## CdPb2S3 (Immm), -1.6% biaxial strain in the (001) plane
SCAN results
calculated smallest direct gap: 1.343 eV

## tetragonal Pb4CdTe5 (I4/m)
BLYP results
calculated smallest direct gap: 1.073 eV